r2SCAN+rVV10 gives a free-standing (101) film of 8 cation layers cut from polar orthorhombic (Pca21) ZrO2 (polar axis c, with 3 × (O replaced by 2 F) on each face per 37 Å² cell) (remark: not checked against measurements; includes the effect of the field from its faces' net charge; it may have no barrier to the lower form; only metastable) an excess energy per surface area (mean of both faces, relative to the crystal and free HF and H2O at 0 K) of -0.901 J/m² and an energy relative to the bulk monoclinic (P21/c) phase and free HF and H2O at 0 K of -226.0 meV per cation. one-shot HSE06 on r2SCAN+rVV10 orbitals and geometries predicts that a t-Hf0.5Zr0.5O2 (001) slab in vacuum (P42/nmc, 6 cation layers) (indices in the a, b, c = 3.6, 3.6, 5.2 Å setting, Hf/Zr alternating plane by plane, after adsorption of 1 HF per side per 26 Å² cell) (remark: not checked against measurements; the film left that phase as it relaxed, and what it became depends on the search) has an excess energy per surface area (mean of both faces, relative to the crystal and free HF at 0 K) of -0.236 J/m² and an energy relative to the bulk monoclinic (P21/c) phase and free HF at 0 K of 62.5 meV per cation. PBEsol on r2SCAN+rVV10 geometries predicts that an unsupported (011) thin film of polar orthorhombic HfO2 (space group Pmn21) with a thickness of 5 metal-atom layers (indexed on a 3.4 × 5.1 × 3.8 Å cell, at -3% biaxial strain, bare, faces named by its polarization as cut) (remark: not checked against measurements; the film left that phase as it relaxed, and what it became depends on the search) has an excess energy per surface area (mean of both faces, relative to the equally strained crystal) of 0.763 J/m², an energy relative to the bulk monoclinic (P21/c) phase without strain of 387.0 meV per cation and a vacuum level at the polarization's positive face minus that at its negative face of 0.00 eV.